When a neutral N-site vacancy in InHf4MgN2 (P-6m2, hexagonal) (vs. pure elements, 32 atoms/cell) is calculated with SevenNet-l3i5 (machine-learned potential), the formation energy is 3.47 eV. When AgNCO (P21/m, monoclinic) is calculated with DSH, the theoretical widest gap near the Fermi level is 5.859 eV and the theoretical gap between filled and empty levels is 5.859 eV. When substitutional Cr on the Ti site in rock-salt TiC (Fm-3m, cubic) (12.5% Cr substitution) is calculated with r2SCAN+SOC, the density of states within about 0.4 eV of the Fermi level is 0.294 states/eV per atom, the net spin moment of the cell is 1.954 μB, the largest spin moment on one atom is 1.802 μB and the largest orbital moment on one atom, in size is 0.021 μB. We ran rev-vdW-DF2 on a (1 0 0)-oriented surface of PtLaGe3 (P2/m, monoclinic) (12.7 Å slab) and found that its theoretical band gap is 0.00 eV. When a (0 1 0)-oriented surface of ordered Ga0.5Al0.5As0.25Sb0.75 (Cm, monoclinic) (4.3 Å slab) is calculated with HSE06, the mean distance to the nearest neighbour is 2.511 Å, the distance between the film's outermost nuclei is 2.850 Å and the shortest distance between two atoms is 2.391 Å. We ran r2SCAN+D3(BJ)-ATM on a neutral W-site vacancy (site 1 of 2) in VW2Ta5C8 (Cm, monoclinic) (vs. pure elements, 48 atoms/cell) (remark: doubtful: it includes the strain energy of another functional's geometry) and found that its formation energy is 1.93 eV. We ran GAM on the (110) surface of Y3Ru2Zn (P4/mmm) (9.6 Å film) (remark: doubtful: it includes the strain energy of another functional's geometry) and found that its surface energy is 1.46 J/m2. We ran HSE06 on Pt substituting for Ir (next to 6 Hf, 4 Ir and 2 Mg) in MgHf5Ir6 (C2/m) (1 in 12) and found that its density of states within about 0.4 eV of the Fermi level is 0.401 states/eV per atom.